compound & system & theory & remark & result \\
\hline
bare TiN(100) & reaction [C4H10O3Si]H* + Ru(EtCp)2 → [C4H10O3Si]Ru(EtCp)* + EtCpH (Ru(EtCp)2 = bis(ethylcyclopentadienyl)ruthenium) at a full inhibitor layer of butyltrihydroxysilane (bound by Si(nBu)(OH)3 → SiC4H11O3* + ½ H2; 5.6 per nm²), 1.78 nm² cell & optB88-vdW//r2SCAN+rVV10 & not checked against measurements; from a constrained structure, not a true saddle & apparent barrier (transition state vs. separated reactants) 8.20 eV \\
a-SiO$_2$ (4.1 OH/nm²) & reaction O-H* + SiH(NMe2)3 → O-SiH(NMe2)2* + HNMe2 (SiH(NMe2)3 = tris(dimethylamino)silane) at a full inhibitor layer of (dimethylamino)trimethylsilane (bound by SiMe3(NMe2) + H* → SiC3H9* + C2H7N; 2.8 per nm²), 1.45 nm² cell & r2SCAN+rVV10 & not checked against measurements; a higher saddle may lie on the way; an unconfirmed saddle; one patch of a glass that a learned potential made; the slab has a lower form & apparent barrier (transition state vs. separated reactants) 1.52 eV; E$_a$ from the adsorbed state 2.14 eV; E$_{TS}$(inhibited) − E$_{TS}$(uninhibited), each at its best site 2.17 eV \\
a-HfO$_2$ (6.7 OH/nm²) & reaction O-H* + HfCp(NMe2)3 → O-Hf(C5H5)(NMe2)2* + HNMe2 (HfCp(NMe2)3 = (cyclopentadienyl)tris(dimethylamido)hafnium) at a full inhibitor layer of acetic acid (bound by AcOH + OH* → C2H3O2* + H2O; 6.7 per nm²), less one molecule per cell,, 1.19 nm² cell & r2SCAN+rVV10 & not checked against measurements; a surface atom is drawn up, over an unknown barrier; from a constrained structure, not a true saddle; one patch of a glass that a learned potential made; the top may be a constrained point on the way into the layer & apparent barrier (transition state vs. separated reactants) 1.69 eV; E$_{TS}$(inhibited) − E$_{TS}$(uninhibited), each at its best site 3.42 eV \\
bare Ru(0001) & reaction Hf(OtBu)4 → Hf(OtBu)3* + OtBu* (Hf(OtBu)4 = tetrakis(tert-butoxo)hafnium) at a full inhibitor layer of trimethoxy(propyl)silane (bound by Si(nPr)(OMe)3 → SiC6H15O3* + ½ H2; 1.9 per nm²), 1.57 nm² cell & optB88-vdW//r2SCAN+rVV10 & not checked against measurements; from a constrained structure, not a true saddle; the inhibitors move aside, over an unknown barrier & apparent barrier (transition state vs. separated reactants) 2.89 eV; E$_a$ from the adsorbed state 4.22 eV; E$_{TS}$(inhibited) − E$_{TS}$(uninhibited), each at its best site 4.81 eV \\
amorphous Si$_{36}$N$_{22}$C$_{28}$H$_{54}$ (SiCN:H, [H] = 39 at.%) & reaction Si-N + HBr → Si-Br + H-N of one molecule with one Si-N bond, at one 1.76 Å bond picked as typical, with the attacked Si bonded to 1 H, 1 N and 2 C, and the leaving N to 3 Si at angles of 106° and 117° to the bond & r2SCAN+rVV10 & barely checked against measurements; the glass is a bond-switching model; probably about 0.2 eV too low, to judge by coupled cluster on molecules; the highest of 2 saddles & E(TS) − E(free molecule) − E(empty glass) 0.34 eV \\
bare Cu(111) & reaction [C2H2N3]* + HfCp(NMe2)3 → NMe2* + [C2H2N3]Hf(C5H5)(NMe2)2* (HfCp(NMe2)3 = (cyclopentadienyl)tris(dimethylamido)hafnium) at a full inhibitor layer of 1,2,4-triazole (bound by triazole → C2H2N3* + ½ H2; 5.4 per nm²), 1.48 nm² cell & optB88-vdW//r2SCAN+rVV10 & not checked against measurements; a structure isn't fully relaxed; from a constrained structure, not a true saddle & apparent barrier (transition state vs. separated reactants) 1.48 eV; E$_a$ from the adsorbed state 3.05 eV \\
a-Si$_3$N$_4$ slab terminated by NH$_2$ (4.3 nm⁻²) and NH (4.3 nm⁻²) & reaction [C2H3O2]* + WCl5 → Cl* + [C2H3O2]WCl4 at a full inhibitor layer of acetic acid (bound by AcOH + NH2* → C2H3O2* + NH3; 4.3 per nm²), less one molecule per cell,, 1.16 nm² cell & r2SCAN+rVV10 & not checked against measurements; its edge-sharing tetrahedra may be unusually reactive; one patch of a glass that a learned potential made; the slab has a lower form & apparent barrier (transition state vs. separated reactants) 0.82 eV; E$_a$ from the adsorbed state 2.15 eV; ΔE$_{rxn}$ (separated reactants → adsorbed products) -0.56 eV; overall reaction energy, separated reactants to separated products -0.25 eV \\
bare (110) face of tungsten & reaction MoCl5 → MoCl4* + Cl* at a full inhibitor layer of N,N-dimethylaniline (bound by PhNMe2 → C8H10N* + ½ H2; 2.0 per nm²), less one molecule per cell,, 1.48 nm² cell & optB88-vdW//r2SCAN+rVV10 & not checked against measurements & apparent barrier (transition state vs. separated reactants) -6.15 eV; E$_a$ from the adsorbed state 0.13 eV; E$_{TS}$(inhibited) − E$_{TS}$(uninhibited), each at its best site -0.15 eV; ΔE$_{rxn}$ (separated reactants → adsorbed products) -6.13 eV \\